DFT results

[OFR2] Pt7Pd in Fm-3m, at 3 GPa: theoretical band gap = 0.00 eV
[DFT-PBEsol] PdCuAuIn in Pmmm, at 1.5 GPa: theoretical band gap = 0.00 eV